Task: estimate the DFT (r2SCAN) result for the (101) surface of Ti2CrPt (space group P4/mmm) (ending in half a plane of Cr over Ti).
Answer: surface relaxation Δz of the outer Cr atoms (relative to the slab center, outward positive) -0.04 angstrom

Task: estimate the r²SCAN+U result for a (100) slab of cobalt(II) aluminate spinel (terminated by half a layer of Co over 2 O).
Answer: surface relaxation Δz of the outer Co atoms (relative to the slab center, outward positive) -0.60 angstrom

Q: What does DFT (r2SCAN) give for a (010) slab of CeMnSi₂ (space group No. 63) (terminated by Si over Ce)?
A: The surface relaxation Δz of the outer Si atoms (relative to the slab center, outward positive) is -0.05 angstrom.

Q: What does DFT (r2SCAN) give for a (101̄0) slab of Sr₃Al₂NbO₉ (space group No. 164) (terminated by half a layer of O over SrAlO, 2 O and SrNbO)?
A: The surface relaxation Δz of the outer O atoms (relative to the slab center, outward positive) is 0.20 angstrom.

Q: What does r²SCAN+rVV10 give for the (001) surface of MgZn3Te4 (space group I-42m) (ending in half a plane of Zn over 2 Te)?
A: The surface relaxation Δz of the outer Zn atoms (relative to the slab center, outward positive) is -1.37 angstrom.

Q: What does DFT (r2SCAN) give for a (101) slab of Mn₂Au (space group No. 139) (terminated by Mn over Au)?
A: The surface relaxation Δz of the outer Mn atoms (relative to the slab center, outward positive) is -0.09 angstrom.

Task: estimate the r²SCAN+rVV10 result for the (010) surface of In2Se (space group Pnnm) (ending in In over Se).
Answer: surface relaxation Δz of the outer In atoms (relative to the slab center, outward positive) 0.16 angstrom

Task: estimate the DFT (r2SCAN) result for the (100) surface of calcium-ferrite-type CaGa2O4 (space group Pnma) (ending in Ca over O).
Answer: surface relaxation Δz of the outer Ca atoms (relative to the slab center, outward positive) -0.24 angstrom

Q: What does DFT (r2SCAN) give for the (101) surface of SrCu2Ge2 (space group I4/mmm) (ending in half a plane of Sr over Cu)?
A: The surface relaxation Δz of the outer Sr atoms (relative to the slab center, outward positive) is -0.15 angstrom.

Q: What does DFT (r2SCAN) give for a (010) slab of BeSnAsP (space group No. 9) (terminated by As over Sn)?
A: The surface relaxation Δz of the outer As atoms (relative to the slab center, outward positive) is 0.10 angstrom.

Task: estimate the r²SCAN+rVV10 result for a (512̄) slab of AsTeSe (space group No. 12) (terminated by As (out of AsTeSe) over TeSe (out of AsTeSe) and AsTeSe).
Answer: surface relaxation Δz of the outer As atoms (relative to the slab center, outward positive) -0.16 angstrom

Q: What does DFT (r2SCAN) give for the (001) surface of Ho2NiSn6 (space group Cmmm) (ending in half a plane of Ho2Sn2 over NiSn4)?
A: The surface relaxation Δz of the outer Ho atoms (relative to the slab center, outward positive) is -0.30 angstrom and the surface relaxation Δz of the outer Sn atoms (relative to the slab center, outward positive) is -0.11 angstrom.